Simulation summary

formula  space group  theory  remark  net magnetic moment μ [μ_B/atom]  lab value
KSc2InS4  R-3m  r2SCAN+rVV10  -  0.00  -
Sr2TaO3(BO3)  Cmcm  r²SCAN  -  0.00  -
SbF3 (antimony trifluoride)  P213  r2SCAN+D4  -  0.00  -
PdBrCl  Pc  r2SCAN+rVV10  -  0.00  -
WIr2B3  R32  r²SCAN  -  0.00  -
Pb2MnFeO6  I4mm  r2SCAN+rVV10  -  0.71  -
TaCo2Ir  P4/mmm  r²SCAN  -  0.40  -
Zr6Fe13Sb  I4/mcm  r²SCAN  the magnetic order is undecided  1.51  -
Ni4Rh3Pt  C222  r²SCAN  -  0.83  -
LiYSi2O6  C2/c  r²SCAN  -  0.00  -
CsK4Br5  P4/nmm  r2SCAN+rVV10  -  0.00  -
Zn2Sc2(CN2)5  C2/m  GGA-PBE  -  0.00  -
K3Fe2Cl7F2  Cm  r2SCAN+U+rVV10  -  0.00  -
AlBN2  Pna21  r²SCAN  -  0.00  -
Li3CuO3  P42/mnm  r²SCAN  -  0.00  -
(C4H4N2)(Br2)  C2/m  r2SCAN+D4  -  0.00  -
CuAl2Cl8  P21/c  r²SCAN  the magnetic order is undecided  0.09  -
K2PtSb2  Cmcm  r2SCAN+rVV10  -  0.00  -
LaZr2S4  P2/m  r²SCAN  -  0.00  -
RbSr2InBr6  Pmn21  r2SCAN+rVV10  -  0.00  -
Er11Au3  P21/m  r²SCAN  4f moments left out; the magnetic order is undecided  0.09  -
Ta2MnFe5B2  P4/mbm  GGA-PBE  -  0.00  -
ScRh4Al3  Im-3m  r²SCAN  -  0.00  -
enargite-type copper selenophosphate  -  GGA-PBE  -  0.00  -
V3PdC  Pm-3m  r²SCAN  -  0.00  -
Cs3MgCl5  I4/mcm  r²SCAN  -  0.00  -
CdZnCl4  Pmn21  r2SCAN+rVV10  -  0.00  -
rhombohedral K2Sn2O3  -  r2SCAN+rVV10  -  0.00  -
BaNbS3  P63/mmc  r²SCAN  -  0.00  -
La2MoO6  Ccce  r2SCAN+rVV10  -  0.00  -
SO3 (sulfur trioxide)  Cc  r²SCAN  -  0.00  -
LaCo4B  P6/mmm  GGA-PBE  -  0.57  saturation moment per atom 0.533 μB (CeCo4B type)